First-principles data

Task: estimate the r²SCAN result for the (110) face of LiScPdSn (space group F-43m) (4.6 Å thick).
Answer: IP 2.93 eV

Q: What does PBEsol+D3 give for the (100) face of Hg4ZnSe2Te3 (space group Imm2) (8.9 Å thick)?
A: The IP is 5.04 eV.

Q: What does PBEsol give for a two-dimensional crystal of TlHCl2 (space group P21/m) (3 layers thick)?
A: The IP is 6.82 eV.

Q: What does HSE06+D3 give for a two-dimensional crystal of Si2Te2I (space group P-1) (4 layers thick)?
A: The IP is 5.31 eV.